r2SCAN+rVV10 gives MgC20N2F28 (P-1) a bulk modulus of 15 GPa.
DFT-r2SCAN gives monoclinic Ba$_2$Pt$_2$In (C2/c, #15) a bulk modulus of 58 GPa.
DFT-r2SCAN gives orthorhombic KBaAsO$_4$ (Pnma, #62) a bulk modulus of 53 GPa.
DFT-r2SCAN gives La4PdCu3 (Pmm2) a bulk modulus of 53 GPa.